Calculated properties

With harmonic transition-state theory on rev-vdW-DF2, we obtain for the reaction Ru(PF3)5* → Ru(PF3)4* + PF3* on Ru(0001) precovered with 3.8 N per nm² (1.59 nm² cell) (remark: this method missed its lab check on clean surfaces' barriers; the barrier may be too high, as the path starts above the reactants' lowest state; further bonds break past the saddle) a base-10 logarithm of the forward reaction rate constant in s⁻¹ at 200 °C of 1.2, a base-10 logarithm of the forward reaction rate constant in s⁻¹ at 300 °C of 3.2, a base-10 logarithm of the forward reaction rate constant in s⁻¹ at 400 °C of 4.6 and a log10 of the unblocked reaction probability per gas-surface encounter at 300 °C (no blocking by the layer) of -9.9. Calculations on the reaction Ir(MeCp)(chd)* → Ir(chd)* + (MeCp)* on Ir(211) (chd: 1,3-cyclohexadiene) with harmonic transition-state theory on rev-vdW-DF2 (remark: this method missed its lab check on barriers) yield a base-10 logarithm of the forward reaction rate constant in s⁻¹ at 200 °C of 3.9, a base-10 logarithm of the forward reaction rate constant in s⁻¹ at 300 °C of 5.5, a base-10 logarithm of the forward reaction rate constant in s⁻¹ at 400 °C of 6.6, a log10 of the reverse rate constant in s⁻¹ at 300 °C, per site at unit coverages of -6.6 and a log10 of the reactive sticking coefficient at 300 °C of 0.0. With harmonic transition-state theory on rev-vdW-DF2, we obtain for Al(CH3)2(a) + MoO2Cl2(a) → Al(CH3)2Cl(a) + MoO2Cl(a) on a Mo(111) surface (remark: this method missed its lab check on barriers; a lower minimum lies just before the saddle) a log10 of the forward reaction rate per site in s⁻¹ at unit coverages and 200 °C of 12.6, a log10 of the forward reaction rate per site in s⁻¹ at unit coverages and 300 °C of 12.5 and a log10 of the forward reaction rate per site in s⁻¹ at unit coverages and 400 °C of 12.5. Calculations on the reaction CH3C(C)CH* → CH3C(C)C* + H* on Rh(111) with harmonic transition-state theory on r2SCAN+rVV10//rev-vdW-DF2 (remark: the same calculation in rev-vdW-DF2 missed its lab check on barriers; the slab's lower magnetic state isn't used) yield a base-10 logarithm of the forward reaction rate constant in s⁻¹ at 200 °C of 6.6, a base-10 logarithm of the forward reaction rate constant in s⁻¹ at 300 °C of 7.8, a base-10 logarithm of the forward reaction rate constant in s⁻¹ at 400 °C of 8.6 and a log10 of the reverse rate constant in s⁻¹ at 300 °C, per site at unit coverages of 8.2. Calculations on the decomposition of adsorbed cyclo[CH2CH2CH2CH2CH2CH] to adsorbed cyclo[CH2CH2CH2CH2CHCH] and adsorbed H on Si-terminated tetragonal MoSi2(112) with harmonic transition-state theory on optB88-vdW//rev-vdW-DF2 (remark: the same calculation in rev-vdW-DF2 missed its lab check on barriers) yield a base-10 logarithm of the forward reaction rate constant in s⁻¹ at 200 °C of -4.2, a base-10 logarithm of the forward reaction rate constant in s⁻¹ at 300 °C of -1.1, a base-10 logarithm of the forward reaction rate constant in s⁻¹ at 400 °C of 1.1 and a log10 of the reverse rate constant in s⁻¹ at 300 °C, per site at unit coverages of 1.4.